{"compound": "diamond cubic Si", "system": "manganese on a lattice site, charge state +1, 2 unpaired electrons, free-carrier scattering neglected, defect concentration 1 × 10²⁰ cm⁻³", "method": "r2SCAN + T-matrix and Boltzmann transport", "remark": "this method missed its lab check on dopants that give free carriers; leaves out scattering by the defect's spin or reorientation", "lattice thermal conductivity at 200 K [W/(m K)]": 111, "lattice thermal conductivity at 400 K [W/(m K)]": 60.0, "lattice thermal conductivity at 600 K [W/(m K)]": 42.5}
{"compound": "Si replacing Ta at the (10-11) twin boundary in TaN with the WC structure", "system": "1 solute atom per 0.90 nm²", "method": "RPBE", "remark": "not checked against measurements", "Rice-Wang change in the work of separation per solute atom (negative if embrittling) (solute left where the cleavage finds it) [eV]": -2.16}
{"compound": "ZrSiO4", "space_group": "I41/amd", "system": "defect pair of a nitrogen atom occupying an oxygen lattice site and a nitrogen atom occupying an oxygen lattice site, charge -1, spin 1/2, about C1 symmetry, nucleus: Zr with 7 O at 2.12 to 2.35 Å and 1 N at 2.19 Å, 4.77 Å from the atom with the most spin", "method": "PBEsol on HSE06 geometries", "remark": "this charge is never the stable one", "quadrupole coupling eQVzz/h of ⁹¹Zr [MHz]": 18.1, "net spin on the atom (in its Voronoi cell) [electrons]": 0.015}
{"compound": "bare tetragonal SrTiO3(001), TiO2-ended", "system": "ordered monolayer of the amine C8H19N (R-NH2 → RNH2*, R = octyl), molecular coverage 4.95 nm⁻², 3 per periodic cell", "method": "optB88-vdW on rev-vdW-DF2 geometries", "remark": "not checked against measurements", "reaction energy per molecule (from the uncoated surface and the gas, negative if favourable) [eV]": -1.97}
{"compound": "t-Hf0.5Zr0.5O2 (101) slab in vacuum (P42/nmc, 6 cation layers)", "system": "indexed with a 3.6 × 3.6 × 5.2 Å unit cell, Hf and Zr alternating plane by plane, unpassivated faces, 1 Zn at Hf sites plus 1 vacant O site per 45 Å² cell, dopants in the next-to-outermost cation layer", "method": "r2SCAN+rVV10", "remark": "not checked against measurements; the doped film is only metastable", "solution energy (taking up wurtzite ZnO and giving off monoclinic HfO2) [eV per Zn]": 0.502, "change on doping in the vacuum-level step (face near the dopants minus far face) [eV]": -0.91}
{"compound": "near-interfacial V_O center in the SiO2 (amorphous)/β-Ga2O3(-201) stack", "system": "5.1 Å into the amorphous SiO2 from interface 1, total charge 0, reaction: Si-Si + HF → Si-F + H-Si", "method": "DFT-r2SCAN", "remark": "one path at one site in one model; an end point may not be fully relaxed; not checked against measurements", "energy of the initial state relative to the neutral site alone and HF in the gas [eV]": 0.02, "energy of the transition state relative to the neutral site alone and HF in the gas [eV]": 1.34, "energy of the final state relative to the neutral site alone and HF in the gas [eV]": -1.63}
{"compound": "the aqueous oxidation of the Si-H bond of Si(SiH3)3-H (a cluster model of silicon) by H2O2", "system": "no further explicit waters, etchant at 1 mol/L, one-step oxidation", "method": "ωB97M-V/C-PCM//B3LYP-D4", "remark": "this method missed its lab check", "Gibbs energy of the reactant complex relative to the separated reactants (25 °C) [kJ/mol]": 31.7, "Gibbs energy of the product complex relative to the separated reactants (25 °C) [kJ/mol]": -384.4}
{"compound": "4H-SiC", "space_group": "P63mc", "system": "defect pair of a scandium atom occupying a silicon lattice site and a vanadium atom occupying a silicon lattice site, 4H polytype, charge +1, spin 1/2, on the quasi-cubic site of Si and the quasi-cubic site of Si, about C1 symmetry, nucleus: Si with 4 C at 1.86 to 1.88 Å, 1.86 Å from the atom with the most spin, mean of 2 alike", "method": "DFT-HSE06", "net spin on the atom (in its Voronoi cell) [electrons]": 0.003, "net s spin on the atom (in its PAW sphere) [electrons]": -0.003, "net p spin on the atom (in its PAW sphere) [electrons]": -0.006, "net d spin on the atom (in its PAW sphere) [electrons]": 0.010}
{"compound": "InGaZnO4 in the R3m structure with 11.1% Te occupancy of the In positions (dopant density 1.4×10²¹ cm⁻³)", "system": "crystal with separate Ga and Zn layers, neutral dopants in a periodic supercell, undoped r2SCAN lattice parameters, C_s site symmetry, without SOC", "method": "HSE06 on r2SCAN geometries", "remark": "this method missed its lab check; another form is close in energy, and other methods may prefer it", "optical effective mass along c (undoped host with as many electrons in rigid bands) [m_e]": 0.534, "optical effective mass perpendicular to c (undoped host with as many electrons in rigid bands) [m_e]": 0.424}
{"compound": "the gas-phase protolysis HfH(CH3O)3 + H2 → HfH2(CH3O)2 + CH3OH", "method": "ωB97X-D3(BJ)", "Hf-O distance (reacting bond in the first reactant) [Å]": 1.92, "Hf-O Mayer bond order (reacting bond in the first reactant)": 1.02, "Hirshfeld charge on the Hf in the first reactant [e]": 0.79, "H-H distance (reacting bond in the second reactant) [Å]": 0.76, "H-H Mayer bond order (reacting bond in the second reactant)": 1.00}
{"compound": "the reaction Ru(CH2CHCHCH2)(PhEt)* → Ru(CH2CHCHCH)(PhEt)* + H* on Ru(0001)", "system": "PhEt: ethylbenzene", "method": "harmonic transition-state theory on r2SCAN+rVV10//rev-vdW-DF2", "remark": "the same calculation in rev-vdW-DF2 missed its lab check on barriers", "log10 of the backward rate constant in s⁻¹ (300 °C, per site at unit coverages)": 2.7}
{"compound": "bare monoclinic HfO2(001)", "system": "O atom (bonded to C, and to 2 Hf of the surface) of intact adsorbed CoCp(CO)2, coverage 0.95 per nm²", "method": "r2SCAN on r2SCAN+rVV10 geometries", "remark": "the surface is metastable, as it has a lower form; a bond of the surface opens", "Bader charge of O (ground state) [e]": -1.27}
{"compound": "amorphous oxide with a metal composition of In:Ga:Zn = 1:3:6", "system": "Zn atom (bonded to 4 O; 3.79 Å from the defect) at an O vacancy holding one H (charge +1; as H on metal; the missing O was bonded to 1 In, 1 Ga and 2 Zn; nearest metals Zn at 1.9 Å, Zn at 2.0 Å, Ga at 2.4 Å, In at 2.4 Å and Zn at 2.9 Å)", "method": "DFT-r2SCAN", "remark": "such values missed their lab check; a learned potential made the glass", "quadrupole coupling C_Q of ⁶⁷Zn [MHz]": 23.8, "field-gradient asymmetry η": 0.56}
{"compound": "Si2N2O", "space_group": "Cmc21", "system": "chromium atom occupying a silicon lattice site, charge 0, spin 1, about C1 symmetry, nucleus: N with 2 Si at 1.71 Å and 1 Cr at 1.83 Å, 1.83 Å from the atom with the most spin", "method": "r2SCAN on HSE06 geometries", "remark": "in a test radical the isotropic part was over 25% off the all-electron value", "isotropic ¹⁴N hyperfine coupling a [MHz]": -3.13, "axial ¹⁴N hyperfine coupling b (A∥ = a + 2b) [MHz]": -0.83}
{"compound": "amorphous SiO2 with 4.1 OH per nm²", "system": "band of the Si-O stretch of OH bonded to Si (mixed with the bend of OH bonded to Si; motion of the slab's own bonds; the higher in wavenumber of 2 such; one mode per cell) at the reacting site after the step O-H* + O-SiMe2(NMe2)* → (O)2SiMe2* + HNMe2 (earlier: SiMe2(NMe2)2 binds at O-H and loses NMe2 as HNMe2), 1.5 nm² cell", "method": "r2SCAN+rVV10", "remark": "such values missed their lab check in r2SCAN+rVV10; one small patch, and a learned potential made the glass; the product may have lower forms", "harmonic wavenumber [cm-1]": 1045}
{"compound": "PbTiO3 perovskite", "system": "(110) film at -2% biaxial strain, space group Pm, pseudocubic axes a ≤ b, single domain at 0 K and fixed strain", "method": "DFT (LDA)", "remark": "the same calculation in r2SCAN+rVV10 missed its lab check; the cell is polar, so this may be a frozen ferroelectric's response; one mode may be slightly unstable", "mean static permittivity": 149, "static permittivity normal to the film": 43.5, "static permittivity along a": 130, "static permittivity along b": 94.7, "static permittivity along c": 221}